Calculated properties

| compound | space group | case | functional | remark | result | experimental value |
|---|---|---|---|---|---|---|
| PbCdSe2 | R-3m | - | DFT-PBEsol | - | computed largest eigenvalue gap in the neighborhood of the Fermi level 0.281 eV; computed highest occupied to lowest unoccupied eigenvalue gap 0.281 eV | - |
| NbLaBa₂O₆ | C2/m | - | DFT-PBE | - | computed largest eigenvalue gap in the neighborhood of the Fermi level 3.145 eV; computed highest occupied to lowest unoccupied eigenvalue gap 3.145 eV | - |
| MoW₃O₁₂ | P4 | vanadium substituting for tungsten (site 1 of 3), 1/6 substitution | HSEsol | - | computed largest eigenvalue gap in the neighborhood of the Fermi level 0.656 eV; computed highest occupied to lowest unoccupied eigenvalue gap 0.000 eV | - |
| gallium(III) phosphide | I4̄m2 | zinc substituting for gallium (ZnGa), 12.5% Zn-doped, under +1.5% (001) epitaxial strain | PBE+D3(BJ) | - | computed largest eigenvalue gap in the neighborhood of the Fermi level 1.264 eV; computed highest occupied to lowest unoccupied eigenvalue gap 0.000 eV | undoped GaP (phase not stated): band gap 2.32 eV (77 K) |
| FeTeSe | Pmn2₁ | - | DFT-HSE06 | - | computed largest eigenvalue gap in the neighborhood of the Fermi level 1.382 eV; computed highest occupied to lowest unoccupied eigenvalue gap 1.382 eV | - |
| insoluble anhydrite (calcium sulphate) | - | yttrium substituting for calcium (YCa), 25% Y doping | HSE03 | - | computed largest eigenvalue gap in the neighborhood of the Fermi level 6.982 eV; computed highest occupied to lowest unoccupied eigenvalue gap 0.335 eV; total spin moment ms of the cell 0.988 Bohr magnetons; largest atomic spin magnetic moment 0.698 Bohr magnetons | - |
| Ge₃Si₃N₈ | Imm2 | - | DFT-HSE06 | - | computed largest eigenvalue gap in the neighborhood of the Fermi level 3.323 eV; computed highest occupied to lowest unoccupied eigenvalue gap 3.323 eV | - |
| beta-Ge3N4 | P63/m | neutral Ge interstitial, 28-atom cell | B3LYP | doubtful: the moment doesn't fit the electron count, so bands are partly filled on this k-mesh | computed largest eigenvalue gap in the neighborhood of the Fermi level 2.188 eV; computed highest occupied to lowest unoccupied eigenvalue gap 0.000 eV; total spin moment ms of the cell 1 Bohr magnetons; largest atomic spin magnetic moment 0.381 Bohr magnetons | - |